First-principles data

wurtzite AlN [P63mc], C substituting for N, 2.78% C by r²SCAN → net magnetic moment of the simulation cell (spin only) 1 Bohr magnetons, largest local magnetic moment (spin contribution) 0.363 Bohr magnetons
monoclinic SnHfSiO6 [P2] by GGA-PBEsol → mean Si–neighbor distance (4 nearest neighbors) 1.628 angstrom, mean Hf–neighbor distance (4 nearest neighbors) 1.926 angstrom
monoclinic Sn2Si3CGe4 [Cm], (010) slab, thickness t = 7.8 Å by r²SCAN+D3(BJ) → work function φ 4.71 eV
orthorhombic Mg3ZnS2O2 [Cmmm] by SevenNet-0 (machine-learned potential) (remark: doubtful: the cell and its end members may not have kept one structure) → energy of mixing ΔE_mix (reference states: Mg3ZnO4 and Mg3ZnS4, both in space group Cmmm) 329.1 meV/atom
rhombohedral antimony, (0001) slab, thickness t = 14.7 Å by DFT-LDA (remark: doubtful: the k-mesh, or the interpolation on it, may be too coarse) → work function φ 4.45 eV; vs expt.: Sb (rhombohedral, R-3m): work function 4.55 eV
K4ZnPAs [R3m], (11-20) surface, 5.6 Å film by GGA-PBEsol → mean nearest-neighbour (NN) spacing 2.742 angstrom, slab thickness between the outermost nuclei 3.528 angstrom, shortest interatomic contact 2.189 angstrom
IrWO5 [Amm2], Nb substituting for W, 1 in 4 by revPBE → electronic DOS in a window of about ±0.4 eV centered on the Fermi energy 0.263 states/eV per atom
Rh3Pb2Se2 [R-3m], Al substituting for Pb (6-fold site), 1 in 8 by r²SCAN → a-axis lattice constant 5.761 angstrom, unit-cell parameter c 14.44 angstrom, mean dopant–neighbour distance over the 6 closest atoms 2.731 angstrom, ΔV_atom/V_atom -1.772 %